DFT (r2SCAN) gives C on O's site next to C on O's site in alpha-Al2O3 (space group R-3c) (charge 0, C1 symmetry, local vibrational mode: the only one, mainly a stretch of C-C) a share of the mode's kinetic energy (on the other of the defect's two C) of 0.51, a share of the mode's kinetic energy (on one of the defect's two C) of 0.47 and an angle of the motion from the c axis (for the other of the defect's two C) of 36 degrees. transition-state theory with Eckart tunneling on PBE0-D3(BJ)//ωB97X-D3(BJ) gives the gas-phase ligand exchange MoO2(acac)2 + AlCl3 → MoO2(acac)Cl + Al(acac)Cl2 (acac: acetylacetonate) (remark: not checked against measurements; in ωB97M-V at 300 °C it's limited by collisions, so only an upper bound; part of the path wasn't followed, so the barrier may be higher; overstated, as the saddle lies below the reactants) a log10 of the rate constant in cm³ molecule⁻¹ s⁻¹ (100 °C, high-pressure limit) of -9.6, a log10 of the rate constant in cm³ molecule⁻¹ s⁻¹ (200 °C, high-pressure limit) of -9.6, a log10 of the rate constant in cm³ molecule⁻¹ s⁻¹ (300 °C, high-pressure limit) of -9.6 and a log10 of the rate constant in cm³ molecule⁻¹ s⁻¹ (400 °C, high-pressure limit) of -9.6. DFT (r2SCAN) predicts that interfacial Ge in the Ru(0001)/N-TiN(111) coincidence interface (N-terminated TiN) (substituting on the most open Ru site, one solute atom per 1.01 nm², matched at 16:13 surface cells, rotated by 13.9°, TiN strained by 0.3% and 0.3%) (remark: not checked against measurements; an idealized interface, with no sites tried inside the TiN) has a segregation energy from a substitutional site in bulk Ru (negative if bound) of -0.15 eV. RPBE at r2SCAN's lattice gives substitutional Cl on the O site in baddeleyite (ZrO$_2$) (C1-symmetric defect at the 3-fold O site, q = +1) a mean distance from Cl to 2 Zr neighbours (for the defect's Cl) of 2.438 Å. DFT (r2SCAN) predicts that Se on Si's site next to a vacancy of Si in diamond cubic Si (space group Fd-3m) (in its lowest form at each charge) has a lowest principal value of the elastic dipole (positive if it expands the crystal) (charge -1, Fermi level at the valence band top) of -15.7 eV, a middle principal value of the elastic dipole (positive if it expands the crystal) (charge -1, Fermi level at the valence band top) of -5.2 eV and a highest principal value of the elastic dipole (positive if it expands the crystal) (charge -1, Fermi level at the valence band top) of -3.9 eV. rev-vdW-DF2 with HSE06 band edges predicts that substitutional Na on the Be site in bromellite (BeO) (Δμ$_i$ = 0 for all elements, relative to the elemental phases) (remark: not converged with the cell's size; not checked against measurements) has a formation energy with Fermi level in mid gap of 4.05 eV and a most stable charge with Fermi level in mid gap of -1 e. harmonic transition-state theory on optB88-vdW//rev-vdW-DF2 predicts that the reaction TaCp(CO)3* → TaCp(CO)2* + CO* on N-terminated ε-TaN(10-11) (remark: the same calculation in rev-vdW-DF2 missed its lab check on barriers; a pose with a barely broken bond is lower; the saddle has no imaginary mode on a rigid slab; an earlier saddle may be higher) has a log10 of the backward rate constant in s⁻¹ (300 °C, per site at unit coverages) of 7.8. hybrid DFT (HSE06) gives Li on Ga's site next to interstitial F in wurtzite GaN (space group P63mc) (charge -2, spin 1/2, about Cs symmetry, nucleus: N with 4 Ga at 1.93 to 1.98 Å, 2.84 Å from the atom with the most spin, mean of 2 alike) a principal ¹⁴N hyperfine value (smallest in size) of 1.33 MHz, a principal ¹⁴N hyperfine value (middle in size) of 1.40 MHz, a principal ¹⁴N hyperfine value (largest in size) of 4.92 MHz and a core-polarization part of the isotropic ¹⁴N hyperfine coupling of -0.93 MHz. PBEsol ΔSCF on r2SCAN geometries predicts that substitutional Sr on the La site adjacent to substitutional Sr on the La site in rhombohedral LaAlO$_3$ (space group No. 167) (charge 0, atom: Sr with 12 O at 2.58 to 2.90 Å and 2 Al at 3.23 to 3.24 Å, part of the defect) (remark: such values missed their lab check, which had only other elements) has a core-level Sr 3d binding-energy shift (relative to Sr on La's site at charge -1) of 0.31 eV. TASK predicts that interstitial Ag near the interface of amorphous HfO2 on amorphous InGaZn4O7 (3.7 Å into the amorphous InGaZn4O7 from interface 2, bonded to 4 O at charge +5, bonded to 3 O + 3 Zn at charge +1) (remark: one site in one model; shallow levels aren't counted; includes a wider rearrangement of the stack; the defect moves or rebonds away from this site; its depth differs with its charge) has a stable charge with the Fermi level at the VBM of amorphous InGaZn4O7 of 4 e and a stable charge with the Fermi level at the CBM of amorphous InGaZn4O7 of 1 e. rev-vdW-DF2 predicts that an adlayer of NH2 on Al-terminated D023-ZrAl3(110) (1.47 nm² cell) has a work function (0.7 per nm²) of 3.86 eV, a mean Bader charge per adsorbate (0.7 per nm²) of -0.88 e, a work function (2.0 per nm²) of 3.20 eV, a mean Bader charge per adsorbate (2.0 per nm²) of -0.89 e, a work function (4.1 per nm²) of 2.63 eV and a mean Bader charge per adsorbate (4.1 per nm²) of -0.93 e. rev-vdW-DF2 predicts that the reaction Rh(CH2CHCHCH2)(Cp)* + O* → Rh(Cp)* + CH2CHCHCH2O* on Rh(211) precovered with 7.9 O per nm² (1.78 nm² surface supercell) (remark: the layer rearranges into a higher form than its reference, and a lower one may exist) has a Rh-C distance in the transition state (breaking bond) of 3.19 Å, a C-O distance in the transition state (forming bond) of 2.15 Å, a magnitude of the transition state's imaginary frequency (rigid slab) of 282 cm-1, a net Bader charge on the adsorbate in the transition state of -0.13 e and a zero-point correction to the forward barrier of -0.02 eV.